[PBEsol on rescaled r²SCAN geometries] Cu in Fm-3m, In-Pt pair (In on Cu's site and Pt on Cu's site), 108-site supercell, 4.41 Å apart, on lattice sites 4.37 Å apart, sharing 2 host neighbours (remark: the same calculation in r2SCAN missed its lab check on indium's pairs in Cu and Ag): pair binding energy (positive when binding is favorable) = 0.015 eV